harmonic transition-state theory on optB88-vdW//rev-vdW-DF2 predicts that the dissociation of adsorbed Rh(PF3) into adsorbed Rh and adsorbed PF3 on the Rh(111) surface at an initial phosphorus coverage of 6.0 atoms/nm² (1.01 nm² cell) (remark: the same calculation in rev-vdW-DF2 missed its lab check on clean surfaces' barriers; the surface itself rearranges; the barrier may be too high, as the path starts above the reactants' lowest state) has a log10(k_rev/s⁻¹) at 300 °C, per site at unit coverages of 4.8.
harmonic transition-state theory on RPBE//rev-vdW-DF2 gives the elementary step HCOOH* → HCOO* + H* on the Ru(10-15) surface precovered by 2.4 Me-amd nm⁻² (1.69 nm² cell, Me-amd: N,N'-dimethylacetamidinate) a log10(k_rev/s⁻¹) at 300 °C, per site at unit coverages of 3.3.
harmonic transition-state theory on RPBE//rev-vdW-DF2 predicts that the reaction EtCpH* → (EtCp)* + H* on Ni/Si-terminated NiSi(111) precovered with 1.9 (EtCp) per nm² (1.54 nm² cell, EtCpH: 1-ethylcyclopentadiene) has a log10(k_rev/s⁻¹) at 300 °C, per site at unit coverages of 1.3.
harmonic transition-state theory on r²SCAN+rVV10//rev-vdW-DF2 gives MoCl4(ads) → MoCl3(ads) + Cl(ads) on Si-terminated Mo5Si3(110) (remark: the same calculation in rev-vdW-DF2 missed its lab check on barriers; the path may not begin at the reactant's pose; it probably has a faster way to split) a log10(k_rev/s⁻¹) at 300 °C, per site at unit coverages of 0.0 and a log10 of the probability of reaction per surface impingement from the gas at 300 °C of 0.0.
harmonic transition-state theory on optB88-vdW//rev-vdW-DF2 predicts that the reaction cyclo[CH(SiI2)CHCHCHCH]* → (Cp)* + SiI2* on Co/Si-terminated CoSi2(110) (remark: the same calculation in rev-vdW-DF2 missed its lab check on barriers; an adsorbate has partly split; further bonds break past the saddle) has a log10(k_rev/s⁻¹) at 300 °C, per site at unit coverages of 6.3.
harmonic transition-state theory on optB88-vdW//rev-vdW-DF2 gives the reaction HI* → H* + I* on Al/Ni-terminated NiAl(110) precovered with 7.5 I per nm² (0.94 nm² cell) (remark: the same calculation in rev-vdW-DF2 missed its lab check on clean surfaces' barriers; the layer rearranges into a higher form than its reference, and a lower one may exist; the barrier may be too high, as the path starts above the reactants' lowest state) a log10(k_rev/s⁻¹) at 300 °C, per site at unit coverages of 7.5.
harmonic transition-state theory on RPBE//rev-vdW-DF2 gives the elementary step CH3CH2I* → CH3CHI* + H* on Cl-covered Ir(111) with 7.8 preadsorbed Cl atoms per nm² (1.03 nm² cell) (remark: the barrier may be too high, as the path starts above the reactants' lowest state; the layer rearranges into a higher form than its reference, and a lower one may exist; the search may have missed a lower arrangement of the layer) a log10(k_rev/s⁻¹) at 300 °C, per site at unit coverages of 7.3 and a log10 of the reactive sticking probability at 300 °C, assuming no blocking by the layer of -29.6.
harmonic transition-state theory on optB88-vdW//rev-vdW-DF2 gives the Mo(111) surface reaction step Al(CH3)2(s) + MoO2I2(s) → Al(CH3)2I(s) + MoO2I(s), with (s) denoting an adsorbed surface species (remark: the same calculation in rev-vdW-DF2 missed its lab check on barriers; a pose with a barely broken bond is lower; the barrier may be far too high, as the path may not begin at the reactant's lowest pose; the path's real top is probably higher; only an estimate, as no saddle converged) a log10(k_rev/s⁻¹) at 300 °C, per site at unit coverages of 1.4.
harmonic transition-state theory on RPBE//rev-vdW-DF2 gives the reaction TaHCp2* → TaH(Cp)* + (Cp)* on N-terminated ε-TaN(10-11) a log10(k_rev/s⁻¹) at 300 °C, per site at unit coverages of 1.1.
harmonic transition-state theory on r²SCAN+rVV10//rev-vdW-DF2 gives SiH2I2(ads) → SiHI2(ads) + H(ads) over EtCp-precovered (1.9 per nm²) Co/Si-terminated CoSi(100) (1.56 nm² cell) (remark: the same calculation in rev-vdW-DF2 missed its lab check on clean surfaces' barriers; the slab's lower magnetic state isn't used) a log10(k_rev/s⁻¹) at 300 °C, per site at unit coverages of 10.9 and a log10 of the reactive sticking probability at 300 °C, assuming no blocking by the layer of 0.0.